Simulation summary

- PbAl2Te3 in P-3m1: rVV10 magnetic moment 0.00 μB per atom
- YRh3C in Pm-3m, (221) surface: r2SCAN specific surface energy 2.05 J/m2
- rhombohedral Ir7Rh2C in R3m: r2SCAN R(58.4 nm) from TDDFT 31.5 %, R(30.4 nm) from TDDFT 2.61 %, attenuation length at a wavelength of 58.4 nm from time-dependent DFT 3.5 nm, attenuation length at a wavelength of 30.4 nm from time-dependent DFT 12.9 nm
- LiBePdBr5 in Pm: r2SCAN+rVV10 lowest optic-mode frequency ω_opt,min 19 cm^-1, highest optical phonon frequency for q → 0 including the nonanalytic term 557 cm^-1, total hyperbolic bandwidth 181 cm^-1, lowest polar phonon frequency 100 cm^-1
- cubic ordered Sr0.75Ca0.25F2 in Pm-3m: r2SCAN average volume per atom 15.5 Å³ per atom
- trigonal Nb3ZrC4 in P-3m1: r2SCAN average volume per atom 11.6 Å³ per atom
- Rb2Pb2O3 in R32: r2SCAN CBM effective mass 0.60 m_0
- cubic V3Sc2K3O12 in Ia-3d: PBEsol ε(0) 15.1